DFT results

tetragonal Zr-Ir-Pt compound ZrIrPt<sub>2</sub> [P4/mmm, tetragonal], substitutional sodium on the zirconium site, 1 in every 8 substituted by r2SCAN => unit-cell parameter a 3.963 Å, cell parameter along the c axis 4.033 Å, ⟨d<sub>NN</sub>⟩ (dopant site, 12-fold coordination) 2.825 Å, change in average atomic volume -0.670 %
tetragonal ordered Sr<sub>0.5</sub>Ca<sub>0.5</sub>MoO<sub>4</sub> [I-4m2, tetragonal] by HSE06 => calculated largest gap near E<sub>F</sub> 5.504 eV, calculated E<sub>LUMO</sub> − E<sub>HOMO</sub> 5.504 eV
tetragonal Ag-Sn-Bi compound AgSnBi [I4mm, tetragonal] by r2SCAN+D3(BJ)-ATM => mean density of states in a window of roughly ±0.2 eV centred on E<sub>F</sub> 0.437 states/eV per atom
tetragonal ordered ScHf<sub>0.5</sub>Zr<sub>2</sub>Ti<sub>0.5</sub> [P4/mmm, tetragonal], neutral missing zirconium atom, supercell of 32 atoms by r2SCAN+D3(BJ) => mean density of states in a window of roughly ±0.4 eV centred on E<sub>F</sub> 1.380 states/eV per atom
Sc5GaN6 [C2/m], (010) surface, 14.1 Å film by vdW-DF3-opt2 (remark: doubtful: it includes the strain energy of another functional's geometry) => surface energy 2.89 J/m²
tetragonal ordered PbSe<sub>0.5</sub>Te<sub>0.5</sub> [I4<sub>1</sub>/amd, tetragonal], (101) slab, 11.2 Å thick film by r2SCAN => CBM depth below vacuum 3.56 eV
tetragonal Pt-Pd-Ag compound PtPd<sub>9</sub>Ag<sub>2</sub> [P4/mmm, tetragonal], substitutional cadmium on the silver site, 1 in every 4 substituted by PBEsol => substitutional energy -1.02 eV
tetragonal Co-Sn compound CoSn<sub>4</sub> [P4/nbm, tetragonal], (100) slab, 9.3 Å thick film by SevenNet-0 (machine-learned potential) => surface energy 0.56 J/m²